DFT results

ScIn3O6 in R-3
functional: SevenNet-l3i5+D3(BJ) (machine-learned potential)
shear modulus (Hill average): 62.97 GPa
Young's modulus (Hill average): 167.1 GPa
highest zone-centre vibration of the computed cell: 601.4 cm⁻¹
energy relative to the R3 order: -1.418 meV/atom
Poisson's ratio (Hill average): 0.327
longitudinal speed of sound in a polycrystal: 6.215 km/s

Pb2TaSnO6 in P4/mmm
functional: MACE-MPA-0 (machine-learned potential)
shear modulus (Hill average): 40.61 GPa
Young's modulus (Hill average): 108.4 GPa
elastic constant C11: 223.4 GPa
elastic constant C12: 67.77 GPa
elastic constant C13: 61.52 GPa
elastic constant C33: 166.2 GPa